Simulation summary

r²SCAN run on LiTlSe2 (I-42d), Ga substituting for Tl, 1 in 8 finished: cell length a = 6.001 Å, unit cell dimension c = 11.90 Å, ⟨dNN⟩ (dopant site, 4-fold coordination) = 2.423 Å, change in average atomic volume = -1.881 %
PET-OMat-S (machine-learned potential) run on Ru2Co8In5Ga (I4/mmm) finished: formation energy from the elements = 0.2 eV/atom
GGA-PBEsol run on Mn₂Fe₂Co₂SnSi (No. 115) finished: atomic volume = 12 Å3/atom
HSE run on PtV₂Te₆, neutral antisite platinum on the vanadium sublattice in a sheet, supercell of 27 atoms (remark: doubtful) finished: net spin magnetisation per cell = 7.035 Bohr magnetons
r²SCAN run on SnGe3Si6 (Imm2), neutral Si vacancy (site 6 of 6), 30-atom cell finished: max. displacement of host atoms = 2.364 Å
SG4 run on InI₂ (No. 52), (001)-oriented surface, 11.0 Å slab finished: VBM depth below vacuum = 6.0 eV
r2SCAN+SOC run on La₂Sb (No. 129), (101)-oriented surface, 12.3 Å slab (remark: doubtful: it includes the strain energy of another functional's geometry) finished: surface energy γ = 1.0 J/m²
GGA-PBEsol run on Mn₂Fe₂Co₃ (No. 139) finished: average DOS within approximately ±0.2 eV of the Fermi level = 1.291 states/eV per atom, spin polarization P close to the Fermi level = -6.31 %, modulus of rigidity (Hill average) = 93.88 GPa, E_Hill = 247.3 GPa, elastic constant C11 = 290.9 GPa, elastic constant C12 = 178.8 GPa